At the r²SCAN level, Ag$_2$Au$_2$Ga (space group Cmcm) shows a g(E$_F$) of 0.32 per eV per atom. According to r²SCAN, ZrTaSi2As2 (space group P4mm) has an absorption cross section per particle volume (C$_{abs}$/V) for a small sphere immersed in water, 400 to 700 nm of 7.4 μm²/μm³ and an absorption cross section per particle volume (C$_{abs}$/V) for a small sphere immersed in water, 700 to 1350 nm of 5.5 μm²/μm³. At the r2SCAN+U level, CoP$_3$O$_9$ (space group P$\bar{1}$) shows an average volume of cobalt atoms by Bader partitioning of 7.7 Å³, an average volume of phosphorus atoms by Bader partitioning of 2.8 Å³ and an average volume of oxygen atoms by Bader partitioning of 15.4 Å³. According to r2SCAN+rVV10, Cs$_3$Y$_2$PuTe$_6$ (space group C2/m) has a local magnetic moment on Pu of 4.97 Bohr magnetons. According to r2SCAN+rVV10, LaAsTe (space group P4/nmm) has a N(E$_F$) including spin-orbit coupling of 0.29 per eV per atom. According to r²SCAN, Ba$_3$Al$_2$(HPO$_3$)$_6$ (space group R$\bar{3}$) has an average Bader charge of Ba of 1.70 e, an average Bader charge of Al of 2.63 e, an average Bader charge of H of -0.60 e, an average Bader charge of P of 3.68 e and an average Bader charge of O of -1.60 e. At the r2SCAN+rVV10 level, LiTl$_2$U$_2$S$_6$ (space group C2/m) shows a density of 6.00 g/cm3. According to r²SCAN, ordered Ta$_{0.25}$Nb$_{0.75}$W (space group Pmmm) has a d$_{NN}$(Nb–W) of 2.79 Å and a d$_{NN}$(Ta–W) of 2.80 Å.